Computed values

LDA (VWN) predicts that a slab model of the (0001) surface of Li (elemental lithium) (approximately 15 Å thick, with Mg on the outermost Li sites) has a calculated electronic band gap of 0.00 eV.
DFT-PBEsol gives a slab model of the (001) surface of VCuAl (approximately 8 Å thick) a calculated electronic band gap of 0.00 eV.
GAM gives MgGa2 (I4/mmm) (remark: without LO-TO splitting) an ω_max(Γ) of 236 cm⁻¹.
DFT (r2SCAN) predicts that Lu3HfN4 (Cmmm) has a volume of 12.8 Å^3/atom.
DFT (LDA) gives the (100) surface of CaZrIr2Al (I-4m2) (6.3-Å-thick slab) (remark: doubtful: it includes the strain energy of another functional's geometry) a γ_surf of 1.80 J/m^2.
hybrid DFT (HSE06) predicts that SrMg6Au4 (P-6m2) has a density of states within about 0.4 eV of the Fermi energy of 0.383 states/eV per atom.
hybrid DFT (HSE06) predicts that a (10-11) film of MgZr2 (about 14 Å thick, with Ca for the outermost Mg) has a work function Φ of 3.46 eV.
DFT (r2SCAN) gives a neutral vanadium vacancy (Vac_V) in Ba2V2O5 (P4/mmm) (36-atom host supercell) a mean outward NN displacement Δr around the defect of 0.256 Å and a maximum displacement of a host atom from its unrelaxed position of 0.373 Å.
HSE06+D3 predicts that a sheet of Li2PdBr6 (P-31m) (2 layers) has a cleavage energy of 0.14 J/m^2.
hybrid DFT (HSE06) predicts that Ce3YRh4P4 (C2) has a formation enthalpy of -1.50 eV per atom.
DFT-PBEsol gives SrCaZn2Si2 (P-3m1) a density of states within about 0.2 eV of the Fermi energy of 0.245 states/eV per atom, a Hill shear modulus of 43.95 GPa, a Young's modulus (Voigt–Reuss–Hill average) of 104.9 GPa, an elastic stiffness constant C11 of 150.1 GPa, an elastic stiffness constant C12 of 26.54 GPa and an elastic stiffness constant C13 of 33.15 GPa.
hybrid DFT (HSE06) gives Ag3AuHg4S4 (P-1) a calculated electronic band gap of 1.73 eV.